With r2SCAN meta-GGA, we obtain for trigonal BaCaZn<sub>2</sub>Ge<sub>2</sub> [P-3m1, #164] an E<sub>f</sub> of -0.61 eV atom⁻¹.
With r2SCAN meta-GGA, we obtain for Ti6RuTe2 [P-62m] an EFG tensor eigenvalue V<sub>zz</sub> for Ru of 18.4 ×10²¹ V/m², an EFG asymmetry parameter η at the Ru site of 0.00, a magnitude of C<sub>Q</sub>(Ru) of 204 MHz, a highest ν<sub>NQR</sub>(Ru) of 61.2 MHz, an EFG tensor eigenvalue V<sub>zz</sub> for Te of -5.82 ×10²¹ V/m² and an EFG asymmetry parameter η at the Te site of 0.00.